With DFT-r2SCAN, we obtain for AuSnSb2 [I-42d, tetragonal] an a-axis length of 6.417 Å and a c-axis lattice parameter of 12.60 Å.